DFT results

crystal  space group  system  method  remark  anisotropic ¹⁹³Ir hyperfine constant b (A∥ = a + 2b) [MHz]
α-aluminum oxide  R-3c  Ir<sub>i</sub> center, charge 0, spin 1/2, about C1 symmetry, nucleus: Ir with 5 O at 2.01 to 2.48 Å and 1 Al at 2.18 Å, part of the defect and with the most spin  HSE06  transition-metal guests' couplings missed their lab check; this charge is never the stable one; the orbital term is left out, and may be large; the isotropic part lacks core polarization; in a test radical the isotropic part was over 25% off the all-electron value  -24.7
baddeleyite (zirconium dioxide)  -  Ir<sub>Zr</sub> center, charge +2, spin 3/2, about C1 symmetry, nucleus: Ir with 6 O at 1.87 to 2.01 Å, part of the defect and with the most spin  r2SCAN on HSE06 geometries  transition-metal guests' couplings missed their lab check; the orbital term is left out, and may be large; the isotropic part lacks core polarization; in a test radical the isotropic part was over 25% off the all-electron value  0.95
rutile germania  P4<sub>2</sub>/mnm  Ir<sub>Ge</sub> center, charge 0, spin 1/2, about D2h symmetry, nucleus: Ir with 6 O at 1.94 to 1.97 Å, part of the defect and with the most spin  PBEsol on HSE06 geometries  transition-metal guests' couplings missed their lab check; the orbital term is left out, and may be large; the isotropic part lacks core polarization  -20.8
β-silicon nitride  P6<sub>3</sub>/m  Ir<sub>i</sub> center, charge +2, spin 1/2, about Ci symmetry, nucleus: Ir with 6 N at 2.26 to 2.54 Å, part of the defect and with the most spin  PBEsol on HSE06 geometries  transition-metal guests' couplings missed their lab check; the orbital term is left out, and may be large; the isotropic part lacks core polarization  17.6
rutile (titanium dioxide)  -  Ir<sub>Ti</sub> center, charge +3, spin 1, about D2h symmetry, nucleus: Ir with 6 O at 1.88 to 1.89 Å, part of the defect and with the most spin  PBEsol on HSE06 geometries  transition-metal guests' couplings missed their lab check; the ground state is unsure; the orbital term is left out, and may be large; the isotropic part lacks core polarization  8.11
wurtzite GaN  P63mc  Ir on Ga's site, charge -1, spin 3/2, about C3v symmetry, nucleus: Ir with 4 N at 2.11 to 2.14 Å, part of the defect and with the most spin  PBEsol on HSE06 geometries  transition-metal guests' couplings missed their lab check; the orbital term is left out, and may be large; the isotropic part lacks core polarization  1.19